Computed values

We ran r2SCAN on BaPd2Si [Pmmn] and found that its plasma frequency ω_p is 3.96 eV, its root-mean-square Fermi velocity is 6.27 ×10⁵ m/s, its ρ_0 × λ is 21.4 ×10⁻¹⁶ Ω m², its lowest plasma frequency ω_p is 1.14 eV, its maximum plasma frequency is 4.86 eV and its resistivity–mean free path product along the best axis is 14.5 ×10⁻¹⁶ Ω m². We ran r2SCAN on intermetallic Ba3Ga2Pb2 [Immm, orthorhombic] and found that its plasma frequency ω_p is 2.09 eV, its root-mean-square Fermi velocity is 4.38 ×10⁵ m/s, its ρ_0 × λ is 51.0 ×10⁻¹⁶ Ω m², its lowest plasma frequency ω_p is 0.89 eV, its maximum plasma frequency is 2.70 eV and its resistivity–mean free path product along the best axis is 31.2 ×10⁻¹⁶ Ω m². When intermetallic Ca2PdAg6 [C2/m, monoclinic] is calculated with r2SCAN, the plasma frequency ω_p is 5.47 eV, the root-mean-square Fermi velocity is 8.46 ×10⁵ m/s, the ρ_0 × λ is 14.4 ×10⁻¹⁶ Ω m², the lowest plasma frequency ω_p is 5.13 eV, the maximum plasma frequency is 5.89 eV and the resistivity–mean free path product along the best axis is 12.4 ×10⁻¹⁶ Ω m². When Sc3IrGe3 [Cmcm] is calculated with r2SCAN, the plasma frequency ω_p is 2.57 eV, the root-mean-square Fermi velocity is 2.59 ×10⁵ m/s, the ρ_0 × λ is 20.6 ×10⁻¹⁶ Ω m², the lowest plasma frequency ω_p is 2.36 eV, the maximum plasma frequency is 2.71 eV and the resistivity–mean free path product along the best axis is 18.1 ×10⁻¹⁶ Ω m². When intermetallic SrCu7Zn5 [Imm2, orthorhombic] is calculated with r2SCAN, the plasma frequency ω_p is 5.64 eV, the root-mean-square Fermi velocity is 7.49 ×10⁵ m/s, the ρ_0 × λ is 12.2 ×10⁻¹⁶ Ω m², the lowest plasma frequency ω_p is 5.29 eV, the maximum plasma frequency is 5.96 eV and the resistivity–mean free path product along the best axis is 10.9 ×10⁻¹⁶ Ω m². We ran r2SCAN on intermetallic HfIrGa [Pnma, orthorhombic] and found that its plasma frequency ω_p is 4.10 eV, its root-mean-square Fermi velocity is 4.90 ×10⁵ m/s, its ρ_0 × λ is 15.1 ×10⁻¹⁶ Ω m², its lowest plasma frequency ω_p is 3.17 eV, its maximum plasma frequency is 4.57 eV and its resistivity–mean free path product along the best axis is 11.8 ×10⁻¹⁶ Ω m². We ran r2SCAN on Y2AuSi3 [Fmmm] and found that its plasma frequency ω_p is 2.91 eV, its root-mean-square Fermi velocity is 4.43 ×10⁵ m/s, its ρ_0 × λ is 27.8 ×10⁻¹⁶ Ω m², its lowest plasma frequency ω_p is 2.81 eV, its maximum plasma frequency is 3.00 eV and its resistivity–mean free path product along the best axis is 25.0 ×10⁻¹⁶ Ω m². When L12 Pd3Pt [Pm-3m, cubic] is calculated with r2SCAN, the plasma frequency ω_p is 7.02 eV, the root-mean-square Fermi velocity is 4.56 ×10⁵ m/s, the ρ_0 × λ is 5.55 ×10⁻¹⁶ Ω m² and the spin polarisation of the current is -9 %.